Simulation summary

Formula  Space group  Case  Method  Remark  Result  experiment
ordered Ga0.25Al0.75P0.75Sb0.25  #38  -  WC  -  calculated energy band gap 0.36 eV  -
D022 VPd3  I4/mmm  +2% biaxial strain in the (001) plane, other dimensions held  MEAM (force field)  -  lowest Γ-point phonon frequency excluding acoustic modes (imaginary reported as negative) 144.3 cm-1  -
Au1 In1 Pd3 Sn1  #156  -  N12  -  formation energy from the elements -0.52 eV/atom  -
CaSeO4  I41/amd  -  r2SCAN+rVV10  -  formation energy from the elements -1.87 eV/atom  CaSeO4 (phase not stated): formation enthalpy -265.25 kcal/mol (298 K)
H3 Li1 Mg1  #161  strained +0.75% in shear between [11-20] and [1-100]  M08-SO  -  calculated energy band gap 7.69 eV  -
Al3 Zr1  #123  -  r²SCAN  -  density ρ 4.035 g cm⁻³; average distance from each atom to its closest neighbor 2.887 Å; a-axis length 2.887 Å; c-axis lattice parameter 8.499 Å; average nearest-neighbor distance at the 12-coordinate Al site 2.914 Å  Al3 Zr1 (tetragonal, I4/mmm): density 4.1 g/cm³
Ga1 In3 N7 Sc3  #160  (0001) plane strained biaxially by -1%  GGA-PBEsol  -  strain energy 3.305 meV atom⁻¹; average of the two in-plane principal stresses (tension taken as positive) -4.679 GPa  -
Cu3 Sn1  #194  -  DFT-LDA  doubtful  density of states within about 0.2 eV of the Fermi energy 0.281 states/eV per atom  -
P1 Si1 Te2 Ti2  #115  at the lattice parameters of Hf2SiPTe2  HSE06+D3(BJ)  -  density of states within about 0.2 eV of the Fermi energy 0.246 states/eV per atom  -
Al1 P1 S3 Se1  #1  -  GGA-PBEsol  -  bulk modulus B 23 GPa  -
ordered In0.25Al0.75As0.75Sb0.25  #156  -  DFT-LDA  -  CBM effective mass 0.08 m₀  -
ordered CdAs0.5P1.5  #5  -  GLLB-SC  -  CBM effective mass 0.29 m₀  -